crystal, space group, system, method, remark, calculated bandgap energy [eV], lab value
MgO, Fm-3m, -1% uniaxial strain along [001], AM05, -, 4.9, "unstrained MgO (magnesia, Fm-3m): band gap 7.8 eV"
In2BiP, P-4m2, -, HSE06 hybrid DFT, -, 0.0, -
BaPbSe₂, P4/mmm, -, DFT-LDA, -, 0.9, -
NaKSeO4, I-4, -, DD-r²SCANH, -, 9.2, -
MgHf₃As₄, Pm3̄m, -, WC, -, 0.0, -
PtPd₃, P6̄m2, -, DFT-LDA, -, 0.0, -
ScPtPdIn, F4̄3m, -, HSE12, -, 0.0, -
WCu₅, R32, at the lattice parameters of WPt₅, HSE06 hybrid DFT, -, 0.0, -
Li3Sb, Fm-3m, +3.6% shear strain between [110] and [001], HSE06 hybrid DFT, -, 1.1, "unstrained Li3Sb (β, Fm-3m): band gap 1.25 eV"
Rb4AlGa3Si2Ge2, Imm2, +0.8% uniaxial strain along [001], HSE06 hybrid DFT, "doubtful: the k-mesh, or the interpolation on it, may be too coarse", 0.6, -
ordered TiW₀.₅Mo₀.₅SSe₃, Pmm2, -, r²SCAN+D3(BJ), -, 0.0, -
Li₂SiS₃, Cmc2₁, -, evGW0@PBEsol, -, 5.0, -
Cs4Au2BiSb, Amm2, -, HSE06 hybrid DFT, -, 1.5, -
Zn2SnGeO6, R3, -, GW (G₀W₀@PBEsol), -, 3.7, -
LaScSe₂, R3m, at the lattice parameters of YScSe₂, HISS, -, 0.0, -
SbRh₃, Pm3̄m, -1.2% (001) biaxial strain, HISS, -, 0.0, -
Zr₂MgIn, I4/mmm, -, HSE06 hybrid DFT, -, 0.0, -
Zr₃Ta₃SiAs₂, P6̄2m, -, HSE06 hybrid DFT, -, 0.0, -
dimagnesium tricarbide, C2/m, -, HSE06 hybrid DFT, -, 2.3, -
In₃Al₂SbSe₆, C2/m, -, SCAN+rVV10, doubtful: the gap is so narrow that the bands may be crossed or inverted, 0.1, -
ZrSnSSe₃, Cm, -, evGW0@r²SCAN, -, 1.5, -
CaIn₂TiO₆, R3, at 9 gigapascals, r²SCAN+D3(BJ), -, 3.6, -
Sr2Ca4TeS5, C2, -, optB86b-vdW, -, 2.0, -
K3ZnF6, P-1, -1.5% biaxial strain in the (001) plane, HSE06 hybrid DFT, "doubtful: a missing or small moment may come from starting with too little spin, or none", 0.0, -
Pt2AgGa2, P-3m1, -, HISS, -, 0.0, -
LaHI2, P63/mmc, -, HSE12s, -, 3.9, -
Hf₂N₂O, I4/mmm, -, HSE06 hybrid DFT, -, 3.0, -
ordered Cd₀.₇₅Zn₀.₂₅S₀.₂₅Te₀.₇₅, R3m, +1.5% (112̄0) biaxial strain, DFT (PBEsol), doubtful: the gap is so narrow that the bands may be crossed or inverted, 0.1, -
Sn₄PbGeSi₂, Cm, +1.5% (001) biaxial strain, HSE06 hybrid DFT, -, 0.0, -
Ti5MoAl2C4, P3m1, -, HSE12s, -, 0.0, -
TiNiIrSn, I4̄m2, -, HISS, doubtful, 0.5, -
ordered BaAl₀.₅Ga₁.₅Se₄, Pm, -, r2SCAN meta-GGA, -, 2.5, -